DFT results

crystal, theory, remark, log10 of the desorption rate constant in s⁻¹ (200 °C), log10 of the desorption rate constant in s⁻¹ (300 °C), log10 of the desorption rate constant in s⁻¹ (400 °C)
SiHCl₃ on the (0001) surface of ruthenium, detailed balance with unit sticking on optB88-vdW//rev-vdW-DF2, "the same calculation in rev-vdW-DF2 missed its lab check on binding energies; some starts fell apart, so it may be short-lived", 10.4, 11.4, 12.0
CuO adsorbed on Cu(111), detailed balance with unit sticking on optB88-vdW//rev-vdW-DF2, the same calculation in rev-vdW-DF2 missed its lab check on binding energies, -25.3, -18.0, -13.0
surface-bound WO₂I₂ on silicon-terminated tetragonal WSi₂(112), detailed balance with unit sticking on optB88-vdW//rev-vdW-DF2, "the same calculation in rev-vdW-DF2 missed its lab check on binding energies; the surface itself rearranges; some starts fell apart, so it may be short-lived", -15.0, -9.2, -5.1
MoOI4 adsorbed on Si-terminated tetragonal MoSi2(112), detailed balance with unit sticking on optB88-vdW//rev-vdW-DF2, "the same calculation in rev-vdW-DF2 missed its lab check on binding energies; the surface itself rearranges; some starts fell apart, so it may be short-lived", -24.9, -17.3, -12.1